crystal, symmetry, system, method, remark, result
homogeneous gas reaction Zn(C2H5)2 + H → Zn(C2H4)(C2H5) + H2 (abstraction by H), -, -, transition-state theory with Eckart tunneling on r2SCAN-D4//ωB97X-D3(BJ), -, log10 of the bimolecular rate constant in cm³/(molecule·s) at 100 °C (high-pressure limit) -10.2; log10 of the bimolecular rate constant in cm³/(molecule·s) at 200 °C (high-pressure limit) -10.2; log10 of the bimolecular rate constant in cm³/(molecule·s) at 300 °C (high-pressure limit) -10.2; log10 of the bimolecular rate constant in cm³/(molecule·s) at 400 °C (high-pressure limit) -10.1
wurtzite AlN with Sc on 16.7% of the cation sites, -, "(0001) film at -3% biaxial strain, one quasi-random Al40Sc8N48 cell, uniform polarization reversal through the layered hexagonal structure", r2SCAN+rVV10, -, half the switched polarization along c 139.9 μC/cm²; mean anion–cation relative displacement 1.269 Å; effective charge per anion over the polarisation reversal path -2.90 e
clean (100)-oriented TiN surface, -, "reaction Mo(NtBu)2(NMe2)2 → Mo(NtBu)2(NMe2)* + NMe2* (Mo(NtBu)2(NMe2)2 = bis(tert-butylimido)bis(dimethylamido)molybdenum) at a full inhibitor layer of acetylacetone (enol) (bound by Hacac → C5H7O2* + ½ H2; 3.4 per nm²), less one molecule per cell,, 10 Pa gas pressure, 1.78 nm² cell", transition-state theory on rev-vdW-DF2//r2SCAN+rVV10, "not checked against measurements; a product has no bond to the surface, and might desorb; an unconfirmed saddle; with estimated vibrations", "log10 of the net rate per site in s⁻¹ at 150 °C, ignoring competing reactions -30.6; log10 of the net rate per site in s⁻¹ at 250 °C, ignoring competing reactions -26.1; log10 of the net rate per site in s⁻¹ at 350 °C, ignoring competing reactions -23.1"
reaction Rh(C2H4)2* → Rh(C2H4)* + C2H4* on Si-terminated MnP-type RhSi(011) (axes b < a < c), -, -, rev-vdW-DF2, this method missed its lab check, "ETS − EIS, with the adsorbed reactant as initial state 0.91 eV"
intermetallic RhAl, #221, "self-supporting film (orientation (110), thickness 1.05 nm), 5 atomic planes, ordered array of 8 Cl adatoms per nm² on the upper surface", PBEsol on rescaled r2SCAN geometries, not checked against measurements; the adsorbed atoms are so close that they probably repel and overlap, "E_ads per Cl atom (vs. ½ Cl2, negative = exothermic, ZPE excluded) -1.81 eV"
reactant complex of the gas-phase reaction HfCpCl3 + Si(OCH3)(OSiH3)3 → Hf(OSi(OSiH3)3)CpCl2 + CH3Cl, -, singlet; second reactant: a molecular model of a methoxy group; surface modeled: silica, ωB97X-D3(BJ), -, "S − ΣS(free reactants) at 298 K, 1 bar -265.3 J/(mol K); length of the additional Hf-O bond between the two reactants 2.36 Å; Hf-O Mayer bond order (extra bond between the reactants) 0.24; sum of Hirshfeld atomic charges Σq over the fragment from reactant 1 -0.15 e"
r-TiO2 (rutile phase), -, "(001) film clamped to the lattice of IrO2, space group P42/mnm, the ideal rutile cell's axes a ≤ b, single domain at 0 K and fixed strain", r2SCAN+rVV10 with PBEsol's Born charges and ε∞, this method missed its lab check; undoped rutile TiO2 comes out much too soft, out-of-plane dielectric constant between fields of ±1 MV/cm 227; P(1 MV/cm) − P(0) along the film normal 20.00 μC/cm²; out-of-plane energy storage density at 1 MV/cm 9.57 J/cm³
vapor-phase conversion of Ru(CH2CHCHCH2)(CO)2 into RuH(CH2CHCHCH2)Cl(CO)2 via HCl oxidative addition, -, -, ωB97X-D3(BJ), "a species has a lower, rearranged form; the path may end in a higher isomer of the product", change in entropy from reactants to products at 298 K and 1 bar -151.1 J/(mol K); zero-point energy correction to the reaction enthalpy 9.8 kJ/mol